pristine β-Si3N4(0001), F atom (bonded to Si of the surface; F-surface Si 1.58 Å) of reacted SF6 (split into F2S (on N) and 4 × F (on Si)), areal coverage of 0.67 per square nanometer by HSE06 ΔSCF on r2SCAN+rVV10 geometries (remark: not checked against measurements; the surface is metastable, as it has a lower form; other products may be lower) => ΔBE(F 1s) vs. F bonded to S in SF6(g) -3.75 eV